Ca3CdBr8 (R-3m) by r2SCAN+rVV10 → CBM effective mass 0.63 m_0
CsBe2MnCl8 (P-1) by r2SCAN+U+rVV10 → CBM effective mass 2.80 m_0
Zn7O2(AsO6)(AsO4) (Imma) by DFT (r2SCAN) → CBM effective mass 0.28 m_0
BiMgO2F (P21/m) by DFT (r2SCAN) → CBM effective mass 1.10 m_0
Rb3Ge2Cl7 (I4/mmm) by r2SCAN+rVV10 → CBM effective mass 0.30 m_0
LiSrIBr2 (P21/m) by r2SCAN+rVV10 → CBM effective mass 0.48 m_0
Tl5PaS5 (C2/m) by r2SCAN+rVV10 → CBM effective mass 1.10 m_0
LuNb3(PO4)6 (R3) by DFT (r2SCAN) → CBM effective mass 7.00 m_0
melilite-type Ho2Be2SiO7 by DFT (r2SCAN) → CBM effective mass 0.61 m_0
CaPdGeO5 (C2/c) by DFT (r2SCAN) → CBM effective mass 0.99 m_0
LuSAt (Pmmn) by r2SCAN+rVV10 → CBM effective mass 0.99 m_0
Tl3ScS3 (P21/m) by r2SCAN+rVV10 → CBM effective mass 0.31 m_0
NiSn3(PO4)4 (Pm) by r2SCAN+U → CBM effective mass 0.95 m_0
GdYCu2O2S2 (P4mm) by DFT (r2SCAN) → CBM effective mass 0.40 m_0
TlVI4 (P-1) by r2SCAN+U+rVV10 → CBM effective mass 1.30 m_0
BaCa3S4 (P4/mmm) by r2SCAN+rVV10 → CBM effective mass 0.46 m_0
LiAc2SbO6 (C2/m) by DFT (r2SCAN) → CBM effective mass 0.55 m_0
(H3O)Br·H2O (P21/c) by r2SCAN+rVV10 → CBM effective mass 0.39 m_0
Cu2InGaO4 (P-3m1) by DFT (r2SCAN) → CBM effective mass 0.49 m_0
SrY2H8 (Immm) by DFT (r2SCAN) → CBM effective mass 1.10 m_0
Sr2SnO(PO4)2 (C2/c) by DFT (r2SCAN) → CBM effective mass 0.70 m_0
Mg2PoSe (I-42d) by r2SCAN+rVV10 → CBM effective mass 0.16 m_0
C16H20FNO2 (P1) by r2SCAN+rVV10 → CBM effective mass 8.80 m_0
C3H4EuN4O3 (P21/c) by r2SCAN+rVV10 → CBM effective mass 0.80 m_0